crystal & theory & remark & shortest distance to an W atom at the transition state of the lowest-barrier hop [angstrom] & transition-state height above the clean surface's topmost atom, for the lowest-barrier hop [angstrom] & q$_{Bader}$ at the saddle point of the easiest hop [e] & absolute Hirshfeld spin moment of the adatom at the saddle point of the easiest hop [μ_B] \\
\hline
a single Zn adatom on W(100) & r2SCAN+rVV10 & the slab's magnetism may be an artefact & 2.61 & 1.90 & -0.09 & 0.01 \\